Calculated properties

rhombohedral Cu5Ge [R32] was studied in r²SCAN, where its permittivity at 633 nm (ε1) equals -15 and its permittivity at 633 nm (ε2) equals 13.
tetragonal YRh2Ge [I4/mmm] was studied in r²SCAN, where its permittivity at 633 nm (ε1) equals 7.8 and its permittivity at 633 nm (ε2) equals 21.
orthorhombic WAl2 [Cmcm] was studied in r²SCAN, where its permittivity at 633 nm (ε1) equals 15 and its permittivity at 633 nm (ε2) equals 15.
tetragonal Pd5AgAs [P4/mmm] was studied in r²SCAN, where its permittivity at 633 nm (ε1) equals -5.0 and its permittivity at 633 nm (ε2) equals 16.
Within r²SCAN, tetragonal Cu4Ag3 [I4/mmm] is found to have a permittivity at 633 nm (ε1) of -13 and a permittivity at 633 nm (ε2) of 5.1.
Within r²SCAN, rhombohedral SmMo6Se8 [R-3] is found to have a permittivity at 633 nm (ε1) of 19 and a permittivity at 633 nm (ε2) of 11.
Within r²SCAN, hexagonal RhGa2Al6 [P-62m] is found to have a permittivity at 633 nm (ε1) of -2.0 and a permittivity at 633 nm (ε2) of 51.
Within r²SCAN, TaMoB2 [Amm2] is found to have a permittivity at 633 nm (ε1) of 0.04 and a permittivity at 633 nm (ε2) of 17.
Within r²SCAN, Sc4Ir5In [P4/mmm] is found to have a permittivity at 633 nm (ε1) of -5.5 and a permittivity at 633 nm (ε2) of 16.
BaPdIn [Pbcm] was studied in r²SCAN, where its permittivity at 633 nm (ε1) equals -7.8 and its permittivity at 633 nm (ε2) equals 17.
Within r²SCAN, tetragonal Hf2TiNbN [P4/mmm] is found to have a permittivity at 633 nm (ε1) of 0.93 and a permittivity at 633 nm (ε2) of 20.
Within r²SCAN, orthorhombic La2PtAuZn4 [Amm2] is found to have a permittivity at 633 nm (ε1) of -0.72 and a permittivity at 633 nm (ε2) of 20.